First-principles data

When Ca3AlAs3 (space group Cmce, #64) is calculated with r2SCAN+rVV10, the conduction-band effective mass is 0.57 m0.

We ran r²SCAN on CsAcZnO3 (space group P21/m) and found that its conduction-band effective mass is 0.43 m0.